Re₃SnAs₆ (I4/mmm), element: Sn by r²SCAN+rVV10 => principal component of the electric field gradient at the tin nucleus -13.03 10²¹ V/m², η_Q(Sn) 0.00